Calculated properties

Crystal, Space group, Case, Functional, Result
YScSi, I4/mmm, "(100) surface, 8.3 Å film", r2SCAN, mean distance to the nearest neighbour 2.852 Å; distance between the film's outermost nuclei 6.962 Å; shortest distance between two atoms 2.712 Å
TiW2NbO8, -, "(010) film, approximately 10 Å thick, indexed in the ordered unit cell, with S on the outermost O sites", HSE06, density of states within about 0.2 eV of the Fermi level 0.314 states/eV per atom